DFT results

K3RbSeTe (space group R3m) by mBEEF (remark: doubtful) → hole conductivity effective mass (directional harmonic mean) 2.622 m₀
Cu2O4SiZn (space group #12) by BEEF-vdW (remark: doubtful) → hole conductivity effective mass (directional harmonic mean) 2.315 m₀
MoS12W3 (space group #75) by r²SCAN+D3(BJ) → hole conductivity effective mass (directional harmonic mean) 1.639 m₀, max. Γ phonon freq. (computed cell) 561.8 cm^-1
MgCu2GeSe4 (space group I-42m) by rSCAN → hole conductivity effective mass (directional harmonic mean) 0.248 m₀
InAl4Sb2P3 (space group Cm) by DFT-HSE06 (remark: doubtful) → hole conductivity effective mass (directional harmonic mean) 0.360 m₀
Al2InLi3Te6 (space group #82) by optB88-vdW → hole conductivity effective mass (directional harmonic mean) 0.424 m₀
Na2AuCl (space group Fm-3m) by DFT-PBEsol → hole conductivity effective mass (directional harmonic mean) 0.408 m₀, Hill-averaged shear modulus G_H 7.26 GPa, Young's modulus (Voigt–Reuss–Hill average) 19.91 GPa, single-crystal elastic constant C11 58.74 GPa, single-crystal elastic constant C12 9.56 GPa
LiLuSTe (space group #166) by DFT-r2SCAN → hole conductivity effective mass (directional harmonic mean) 0.678 m₀
GeTiN2O (space group I4mm) by r²SCAN+rVV10 → hole conductivity effective mass (directional harmonic mean) 0.634 m₀
F6PbRe (space group #148) by DFT-r2SCAN (remark: doubtful: it relaxed to a cell whose proportions differ from the given one's by over 8%) → hole conductivity effective mass (directional harmonic mean) 2.626 m₀, largest on-site spin moment 1.776 μB
Ca2Cd3ZnO6 (space group C2) by DFT-HSE06 (remark: doubtful) → hole conductivity effective mass (directional harmonic mean) 1.948 m₀
Al3GaN8Sc4 (space group #160) by DFT-r2SCAN → hole conductivity effective mass (directional harmonic mean) 0.547 m₀
BaCs2H4 (space group #139) by DFT-PBEsol → hole conductivity effective mass (directional harmonic mean) 0.999 m₀, Hill-averaged shear modulus G_H 6.76 GPa, Young's modulus (Voigt–Reuss–Hill average) 17.35 GPa, single-crystal elastic constant C11 32.87 GPa, single-crystal elastic constant C12 2.68 GPa
As2Ga6InP5 (space group #160) by rMS-RPBEl → hole conductivity effective mass (directional harmonic mean) 0.254 m₀
InN6Sc5 (space group #47) by DFT-r2SCAN → hole conductivity effective mass (directional harmonic mean) 0.423 m₀
AsCaMg2P (space group #156) by DFT-PBEsol → hole conductivity effective mass (directional harmonic mean) 0.291 m₀, Hill-averaged shear modulus G_H 40.55 GPa, Young's modulus (Voigt–Reuss–Hill average) 98.23 GPa, single-crystal elastic constant C11 114.2 GPa, single-crystal elastic constant C12 38.38 GPa
Au2GeMnS4 (space group #82) by DFT-r2SCAN → hole conductivity effective mass (directional harmonic mean) 0.586 m₀, max. Γ phonon freq. (computed cell) 380.7 cm^-1, largest on-site spin moment 4.291 μB
Cs2SnCl3Br (space group I4mm) by DFT (LDA) → hole conductivity effective mass (directional harmonic mean) 0.147 m₀
BaBiCaO6Sb (space group #146) by mBEEF → hole conductivity effective mass (directional harmonic mean) 1.215 m₀, excess enthalpy over a mechanical mixture of R-3 Ca2BiSbO6 and R-3 Ba2BiSbO6 19.75 meV/atom
CuAuZnSiSe4 (space group I-4) by r²SCAN+SOC → hole conductivity effective mass (directional harmonic mean) 0.234 m₀
AsNaSr (space group #216) by DFT-r2SCAN (remark: doubtful) → hole conductivity effective mass (directional harmonic mean) 1.281 m₀
Sr2As2O2Se3 (space group C2/m) by r²SCAN+D3(BJ) → hole conductivity effective mass (directional harmonic mean) 0.297 m₀
SSc2Se2 (space group #71) by mBEEF → hole conductivity effective mass (directional harmonic mean) 0.373 m₀
Ga2SnSi3O11 (space group P1) by rVV10 (remark: doubtful) → hole conductivity effective mass (directional harmonic mean) 6.654 m₀
Bi2Cs2O5 (space group #1) by DFT-r2SCAN (remark: doubtful: this method may have relaxed the cell to another structure than the given one) → hole conductivity effective mass (directional harmonic mean) 5.338 m₀
Al2As2BP (space group #119) by DFT-PBEsol → hole conductivity effective mass (directional harmonic mean) 0.258 m₀, Hill-averaged shear modulus G_H 53.63 GPa, Young's modulus (Voigt–Reuss–Hill average) 134.7 GPa, single-crystal elastic constant C11 170.6 GPa, single-crystal elastic constant C12 31.95 GPa
AgGaCl3Br (space group P1) by DFT-PBEsol (remark: doubtful: two programs disagree under PBEsol) → hole conductivity effective mass (directional harmonic mean) 3.974 m₀
AuIRb2 (space group #225) by LDA (VWN) → hole conductivity effective mass (directional harmonic mean) 0.777 m₀
K2O6TeTi (space group #225) by mBEEF (remark: doubtful) → hole conductivity effective mass (directional harmonic mean) 1.361 m₀
Be3Cd2Se7Zn2 (space group #160) by DFT-r2SCAN → hole conductivity effective mass (directional harmonic mean) 0.542 m₀
F6LuNaRb2 (space group #87) by DFT-PBEsol (remark: doubtful: two programs disagree under PBEsol) → hole conductivity effective mass (directional harmonic mean) 7.435 m₀
scandium(III) selenide (Sc2Se3) (space group #12) by GAM → hole conductivity effective mass (directional harmonic mean) 0.800 m₀, Hill-averaged shear modulus G_H 23.50 GPa, Young's modulus (Voigt–Reuss–Hill average) 60.70 GPa, Poisson's ratio (Voigt–Reuss–Hill average) 0.291, longitudinal sound velocity v_l (polycrystalline) 4.344 km/s